DFT results

anti-K2NiF4-type Ca4Sb2O; r2SCAN+rVV10; electron mass (in the ab plane): 0.19 m_e; electron mass (along c): 1.1 m_e
RbTl2TiBr6 in P-1; r2SCAN+U+rVV10; sizes of spin moments (with spin-orbit coupling, Ti): 0.88 μB; net spin moment (with spin-orbit coupling): 1.00 μB per formula unit
SrS2O7 in P-1; r²SCAN; elastic constant (C24): -8.4 GPa; elastic constant (C25): 4.7 GPa; elastic constant (C26): -6.1 GPa; elastic constant (C34): -6.5 GPa; elastic constant (C35): -0.9 GPa; elastic constant (C36): -9.9 GPa
AuGaBrCl3 in P1; r2SCAN+rVV10; mean electron effective mass: 0.48 m_e
KBeTiS3 in Cmcm; HSE06; sizes of the largest moments within atomic spheres (Ti): 0.81 μB
SrNi3Sn2 in C2/m; r²SCAN; width of hyperbolic range: 0.00 eV; mean interband ε2 from 800 to 2500 nm: 32
La3Y13 in Amm2; r²SCAN; states at the Fermi level per eV per atom of its element (La 5d): 0.88; states at the Fermi level per eV per atom of its element (La 4f): 0.12; states at the Fermi level per eV per atom of its element (Y 4d): 0.91
PdPt2Be3 in P-3m1; r²SCAN; reflectance (450 nm): 46 %; reflectance (550 nm): 51 %; reflectance (633 nm): 56 %; reflectance (650 nm): 57 %
TiGa2 in Cmmm; r²SCAN; elastic constant (C44): 77.5 GPa; elastic constant (C55): 88.7 GPa; elastic constant (C66): 74.4 GPa
Ti2MnCoRh2Ga2 in P-4m2; r²SCAN; interband ε2 (3 eV): 21; interband ε2 (5 eV): 11
AgBi5Nb4O18 in Cm; r²SCAN; electrons per atom (filled shells, Ag 4d): 9.9; band centre from the valence band top (filled shells, Ag 4d): -1.09 eV; electrons per atom (filled shells, Bi 6s): 1.8; band centre from the valence band top (filled shells, Bi 6s): -8.51 eV; electrons per atom (filled shells, Bi 6p): 1.3; band centre from the valence band top (filled shells, Bi 6p): -3.98 eV
Fr2NaEuCl6 in Fm-3m; r2SCAN+rVV10 shifted to the HSE06 gap; direct absorption at 589 nm: 0.00 per μm; efficiency of an ideal solar cell 0.5 μm thick by direct absorption: 10.3 %
Ag2AuSiTe4 in I-42m; r2SCAN+rVV10; interband ε2 (3 eV): 7.4; interband ε2 (5 eV): 9.0
BaAg2SiTeS3 in P1; r2SCAN+rVV10; mean Bader charge (Ag): 0.31 e; mean Bader charge (Ba): 1.50 e; mean Bader charge (Si): 2.34 e; mean Bader charge (Te): -0.69 e; mean Bader charge (S): -1.26 e
Sr3HfV2O9 in C2; r2SCAN+U; mean Bader charge (Sr): 1.63 e; mean Bader charge (Hf): 2.64 e; mean Bader charge (V): 2.22 e; mean Bader charge (O): -1.33 e
BaSrNbWO6 in F-43m; r2SCAN+U; energy above hull: 55 meV/atom; density: 7.32 g/cm³
Ca3Pt7Al2 in R-3m; r²SCAN; wavelength (dip in reflectance): 690 nm; reflectance (dip in reflectance): 58 %
GeB4O7 in Pmn21; r2SCAN shifted to the HSE06 gap; refractive index at long wavelengths: 1.85; electronic permittivity: 3.41; refractive index at 589 nm: 1.87; birefringence at long wavelengths: 0.039; birefringence at 589 nm: 0.044; Abbe number: 50
ScCuZn4 in Pmma; r²SCAN; mean Bader charge (Sc): 1.55 e; mean Bader charge (Cu): -0.63 e; mean Bader charge (Zn): -0.23 e
Nd2OSeF2 in P63/m; r²SCAN; bulk over shear modulus: 1.87; longitudinal sound speed: 4.85 km/s; transverse sound speed: 2.71 km/s; mean sound speed: 3.01 km/s; Debye temperature: 343 K; minimum lattice thermal conductivity: 0.83 W/(m K)
Fr2CuSb in Cmcm; r2SCAN+rVV10; energy above hull: 33 meV/atom; density: 6.43 g/cm³; formation energy with spin-orbit coupling: -0.370 eV/atom
PuAgSn in P63/mmc; r²SCAN; permittivity at 633 nm (ε1): 0.57; permittivity at 633 nm (ε2): 20
Ta2FeRu5B2 in P4/mbm; r²SCAN; states at the Fermi level: 0.33 per eV per atom
Er3FeGe3 in Cmcm; r²SCAN; shear modulus: 60.4 GPa; Young's modulus: 149 GPa; Poisson ratio: 0.23; density: 9.01 g/cm³; hydrostatic bulk modulus: 91.3 GPa; universal anisotropy index: 0.15